crystal, space group, case, method, result
ZrMoSi6, P4/mmm, -, r2SCAN meta-GGA, electronic density of states near the Fermi level (within about 0.2 eV) 0.522 states/eV per atom; degree of spin polarisation around EF -5.60 %; largest single-site spin moment (m_max) 0.497 μ_B
Hf3C2F, P-3m1, -, HSE12s+SOC, electronic density of states near the Fermi level (within about 0.2 eV) 0.246 states/eV per atom
CaAgZn₂Al, "Imm2, No. 44", -, vdW-DF3-opt2, electronic density of states near the Fermi level (within about 0.2 eV) 0.502 states/eV per atom
Ti₂ZnIn, "P4/mmm, No. 123", -, r2SCAN meta-GGA, electronic density of states near the Fermi level (within about 0.2 eV) 0.924 states/eV per atom; average Fermi velocity 3.256 10⁵ m/s
Ta₆AlSi, "Pm3̄, No. 200", -, r2SCAN meta-GGA, electronic density of states near the Fermi level (within about 0.2 eV) 1.184 states/eV per atom
Sr₂Ir₃Ge, "R3̄m, No. 166", -, optB88-vdW, electronic density of states near the Fermi level (within about 0.2 eV) 0.697 states/eV per atom
Hf₃Si₂, "P4/mbm, No. 127", "-3% biaxial strain in the (110) plane, other dimensions held", OFR2, electronic density of states near the Fermi level (within about 0.2 eV) 0.662 states/eV per atom; energy difference ΔE with respect to the unstrained lattice 39.02 meV/atom; ⟨σ∥⟩ (tension positive) -12.21 GPa
Se, C2/m, at 3 GPa, rVV10, electronic density of states near the Fermi level (within about 0.2 eV) 0.583 states/eV per atom; average Fermi velocity 6.307 10⁵ m/s
Ti₂In₂N, "R3̄m, No. 166", -, r2SCAN meta-GGA, "electronic density of states near the Fermi level (within about 0.2 eV) 0.535 states/eV per atom; intraband plasma frequency ωp (isotropic average) 3.817 eV; ħω_p,ab 4.235 eV; ħω_p,c 2.797 eV; bulk resistivity × MFP, directional mean 16.47 10⁻¹⁶ Ω m²; bulk resistivity × MFP, basal plane 15.29 10⁻¹⁶ Ω m²"
PdNi2Ge4, R-3m, +1.5% biaxial strain in the (0001) plane, vdW-DF-C09, electronic density of states near the Fermi level (within about 0.2 eV) 0.353 states/eV per atom
PbGe, Cm, on the lattice of SnGe, HSE03, electronic density of states near the Fermi level (within about 0.2 eV) 0.292 states/eV per atom
CdMn₂NAs, "Cmcm, No. 63", -, WC, electronic density of states near the Fermi level (within about 0.2 eV) 0.411 states/eV per atom; largest single-site spin moment (m_max) 2.199 μ_B